DFT results

Si2SeS (C2)
functional: vdW-DF2
volume: 26.9 Å³ per atom

Al₃Ga₃N₄As₂ (P3m1), neutral vacant As site (next to 3 Al and 1 Ga), 36-atom supercell, referenced to the pure elements
functional: LDA
remark: doubtful: it includes the strain energy of another functional's geometry
defect formation energy: -0.55 eV